Simulation summary

At the r²SCAN level, trigonal CaTiTeO6 (space group P-31c) (at T = 600 K) shows a frequency below which heat is carried in 100 nm grains (50%) of 81 cm-1 and a frequency below which heat is carried in 100 nm grains (90%) of 235 cm-1. At the r²SCAN level, AgInSnS4 (space group Imma) (at 300 K) shows a frequency below which heat is carried in 100 nm grains (50%) of 42 cm-1 and a frequency below which heat is carried in 100 nm grains (90%) of 172 cm-1. At the r²SCAN level, triclinic AgSiF6 (space group P-1) (at T = 300 K) shows a frequency below which heat is carried in 100 nm grains (50%) of 58 cm-1 and a frequency below which heat is carried in 100 nm grains (90%) of 361 cm-1. At the r²SCAN level, ZnSnAsP (space group I212121) (at 600 K) shows a frequency below which heat is carried in 100 nm grains (50%) of 56 cm-1 and a frequency below which heat is carried in 100 nm grains (90%) of 115 cm-1. At the r2SCAN+rVV10 level, VO(AsO4) (space group P21/c) (at 300 K) shows a frequency below which heat is carried in 100 nm grains (50%) of 86 cm-1 and a frequency below which heat is carried in 100 nm grains (90%) of 301 cm-1. According to r2SCAN+U, BaCrF5 (space group P212121) (at 600 K) has a frequency below which heat is carried in 100 nm grains (50%) of 47 cm-1 and a frequency below which heat is carried in 100 nm grains (90%) of 276 cm-1. According to r2SCAN+rVV10, BaSrMgAs2 (space group Cmc21) (at 300 K) has a frequency below which heat is carried in 100 nm grains (50%) of 48 cm-1 and a frequency below which heat is carried in 100 nm grains (90%) of 113 cm-1. According to r²SCAN, TlSmW2O8 (space group C2/c) (at 600 K) has a frequency below which heat is carried in 100 nm grains (50%) of 90 cm-1 and a frequency below which heat is carried in 100 nm grains (90%) of 646 cm-1. According to r2SCAN+rVV10, monoclinic Cu2CdSnTe3Se (space group Cm) (at T = 300 K) has a frequency below which heat is carried in 100 nm grains (50%) of 37 cm-1 and a frequency below which heat is carried in 100 nm grains (90%) of 83 cm-1. At the r²SCAN level, orthorhombic Gd5Lu3O12 (space group I212121) (at T = 300 K) shows a frequency below which heat is carried in 100 nm grains (50%) of 66 cm-1 and a frequency below which heat is carried in 100 nm grains (90%) of 139 cm-1. According to r²SCAN, orthorhombic TbCuB5O10 (space group Ibam) (at T = 300 K) has a frequency below which heat is carried in 100 nm grains (50%) of 101 cm-1 and a frequency below which heat is carried in 100 nm grains (90%) of 487 cm-1. According to r2SCAN+rVV10, monoclinic barium hexaselenohypodiphosphate (space group P21/c) (at T = 600 K) has a frequency below which heat is carried in 100 nm grains (50%) of 26 cm-1 and a frequency below which heat is carried in 100 nm grains (90%) of 71 cm-1. At the r²SCAN level, orthorhombic BaLaGaO4 (space group P212121) (at T = 300 K) shows a frequency below which heat is carried in 100 nm grains (50%) of 51 cm-1 and a frequency below which heat is carried in 100 nm grains (90%) of 202 cm-1. At the r2SCAN+U level, trigonal CoPt2O6 (space group P-31m) (at T = 600 K) shows a frequency below which heat is carried in 100 nm grains (50%) of 102 cm-1 and a frequency below which heat is carried in 100 nm grains (90%) of 212 cm-1. According to r2SCAN+U, rhombohedral FeAl(BO3)2 (space group R-3) (at T = 300 K) has a frequency below which heat is carried in 100 nm grains (50%) of 163 cm-1 and a frequency below which heat is carried in 100 nm grains (90%) of 362 cm-1. At the r²SCAN level, LiAlGe (space group F-43m) (at 600 K) shows a frequency below which heat is carried in 100 nm grains (50%) of 102 cm-1 and a frequency below which heat is carried in 100 nm grains (90%) of 252 cm-1. According to r²SCAN, orthorhombic Ca3BCNCl2 (space group Pnma) (at T = 300 K) has a frequency below which heat is carried in 100 nm grains (50%) of 94 cm-1 and a frequency below which heat is carried in 100 nm grains (90%) of 233 cm-1. At the r2SCAN+rVV10 level, rhombohedral Cs2LiScCl6 (space group R-3m) (at T = 300 K) shows a frequency below which heat is carried in 100 nm grains (50%) of 33 cm-1 and a frequency below which heat is carried in 100 nm grains (90%) of 91 cm-1. According to r2SCAN+U+rVV10, CdI2-type VI2 (space group P-3m1) (at 300 K) has a frequency below which heat is carried in 100 nm grains (50%) of 55 cm-1 and a frequency below which heat is carried in 100 nm grains (90%) of 81 cm-1. At the r2SCAN+rVV10 level, tetragonal ordered Ba0.25Sr0.75S (space group P4/mmm) (at T = 600 K) shows a frequency below which heat is carried in 100 nm grains (50%) of 69 cm-1 and a frequency below which heat is carried in 100 nm grains (90%) of 128 cm-1. At the r²SCAN level, La3SbO4Cl4 (space group Pmm2) (at 300 K) shows a frequency below which heat is carried in 100 nm grains (50%) of 73 cm-1 and a frequency below which heat is carried in 100 nm grains (90%) of 359 cm-1. According to r2SCAN+rVV10, Sc2Te3 (space group R-3) (at 300 K) has a frequency below which heat is carried in 100 nm grains (50%) of 47 cm-1 and a frequency below which heat is carried in 100 nm grains (90%) of 104 cm-1. According to r2SCAN+rVV10, K2Sc2SnS6 (space group C2/m) (at 300 K) has a frequency below which heat is carried in 100 nm grains (50%) of 63 cm-1 and a frequency below which heat is carried in 100 nm grains (90%) of 248 cm-1. According to r²SCAN, orthorhombic CuCoSnS4 (space group Imma) (at T = 300 K) has a frequency below which heat is carried in 100 nm grains (50%) of 61 cm-1 and a frequency below which heat is carried in 100 nm grains (90%) of 215 cm-1.